[HSE06] InGaZnO4 [P2/m], Ga vacancy, Ga and Zn ordered in rows, charge 0, spin 1/2, about C1 symmetry, nucleus: Zn with 5 O at 1.95 to 2.24 Å, 2.94 Å from the atom with the most spin (remark: the state is in doubt; the isotropic part lacks core polarization): ⁶⁷Zn HFC tensor eigenvalue of least magnitude = -5.70 MHz, intermediate-magnitude principal value of the ⁶⁷Zn hyperfine tensor = -6.22 MHz, ⁶⁷Zn HFC tensor eigenvalue of greatest magnitude = -7.19 MHz
[HSE06] wurtzite ZnO [P63mc], N on O's site next to a vacancy of Zn, charge +1, spin 1, about C1 symmetry, nucleus: Zn with 3 O at 1.92 to 1.95 Å and 1 N at 2.14 Å, 2.14 Å from the atom with the most spin (remark: the isotropic part lacks core polarization): ⁶⁷Zn HFC tensor eigenvalue of least magnitude = 14.3 MHz, intermediate-magnitude principal value of the ⁶⁷Zn hyperfine tensor = 14.7 MHz, ⁶⁷Zn HFC tensor eigenvalue of greatest magnitude = 23.8 MHz
[HSE06] diamond cubic Si [Fd-3m], Zn interstitial, charge +1, spin 1/2, about Td symmetry, nucleus: Zn with 10 Si at 2.47 to 2.77 Å, part of the defect and with the most spin (remark: probably depends on the cell's size; the isotropic part lacks core polarization): ⁶⁷Zn HFC tensor eigenvalue of least magnitude = 727 MHz, intermediate-magnitude principal value of the ⁶⁷Zn hyperfine tensor = 727 MHz, ⁶⁷Zn HFC tensor eigenvalue of greatest magnitude = 727 MHz